{"compound": "Ru at the coincidence interface of W(001) with TiN(001)", "system": "one solute atom per 0.80 nm², matched at 8:9 surface cells, rotated by 45°, TiN strained by -0.2% and -0.2%", "method": "PBEsol", "remark": "the same calculation in r2SCAN missed its lab check; an idealized interface, with no sites tried inside the TiN", "Rice-Wang embrittlement energy per solute atom, signed negative for embrittlers and positive for cohesion enhancers, solute ending up on the TiN fracture surface [eV]": 4.06}
{"compound": "Sn at the Mo(110)/β-Si3N4(0001) coincidence interface", "system": "1 solute per 1.05 nm², 15:2 surface unit cell match, twist angle 19.5°, Si3N4 strain 3.6% and 1.5%", "method": "PBEsol", "remark": "the same calculation in r2SCAN missed its lab check; an idealized interface, with no sites tried inside the Si3N4; the fracture surfaces are metastable; the parted face has a broken bond, near which the guest sits; includes a transfer of charge that parted faces wouldn't have", "Rice-Wang embrittlement energy per solute atom, signed negative for embrittlers and positive for cohesion enhancers, solute ending up on the Si3N4 fracture surface [eV]": -1.56}